Computed values

C2H18MgN2O12S2 in P-1
functional: r2SCAN+rVV10
nearest neighbours (H–O): 0.98 Å
nearest neighbours (N–H): 1.03 Å
nearest neighbours (H–C): 1.09 Å
nearest neighbours (S–O): 1.47 Å
nearest neighbours (Mg–O): 2.07 Å